[SevenNet-0 (machine-learned potential)] MnCo₃ (P6̄m2, no. 187): lowest optical phonon frequency at Γ (imaginary shown as negative) = 112.8 cm⁻¹
[GGA-PBEsol] AgPt₃Au₂ (C2, no. 5), +0.8% biaxial strain parallel to (001): density of states within about 0.2 eV of the Fermi energy = 0.747 states/eV per atom, strain energy per atom = 1.618 meV/atom, average in-plane stress (σxx + σyy)/2 (tensile > 0) = 2.156 GPa